Simulation summary

## Ir2 Ru3 W3 (space group Pmmm, #47)
r2SCAN results
11 component of the elastic stiffness tensor in Voigt notation: 535 GPa
12 component of the elastic stiffness tensor in Voigt notation: 261 GPa
13 component of the elastic stiffness tensor in Voigt notation: 254 GPa
22 component of the elastic stiffness tensor in Voigt notation: 505 GPa
23 component of the elastic stiffness tensor in Voigt notation: 272 GPa
33 component of the elastic stiffness tensor in Voigt notation: 503 GPa

## LiAsF6·3H2O (space group P63mc)
r2SCAN+rVV10 results
11 component of the elastic stiffness tensor in Voigt notation: 51.7 GPa
12 component of the elastic stiffness tensor in Voigt notation: 20.0 GPa
13 component of the elastic stiffness tensor in Voigt notation: 13.0 GPa
33 component of the elastic stiffness tensor in Voigt notation: 30.6 GPa
44 component of the elastic stiffness tensor in Voigt notation: 10.4 GPa

## Pd7Se2 (space group P21/c)
r2SCAN results
11 component of the elastic stiffness tensor in Voigt notation: 169 GPa
12 component of the elastic stiffness tensor in Voigt notation: 130 GPa
13 component of the elastic stiffness tensor in Voigt notation: 127 GPa
22 component of the elastic stiffness tensor in Voigt notation: 200 GPa
23 component of the elastic stiffness tensor in Voigt notation: 127 GPa
33 component of the elastic stiffness tensor in Voigt notation: 171 GPa

## La2Zn4InAl3 (space group P-4m2)
r2SCAN results
11 component of the elastic stiffness tensor in Voigt notation: 132 GPa
12 component of the elastic stiffness tensor in Voigt notation: 29.5 GPa
13 component of the elastic stiffness tensor in Voigt notation: 58.8 GPa
33 component of the elastic stiffness tensor in Voigt notation: 116 GPa
44 component of the elastic stiffness tensor in Voigt notation: 57.5 GPa
66 component of the elastic stiffness tensor in Voigt notation: 49.6 GPa